| compound | space group | method | remark | ΔH_mix relative to Ba₂SrTi₃O₉ (Cmmm) and Ba₂SrHf₃O₉ (Cmmm) [meV/atom] |
|---|---|---|---|---|
| Ba2SrHf2TiO9 | Cmmm | DFT-r2SCAN | doubtful: the cell and its end members may not have kept one structure | 4.803 |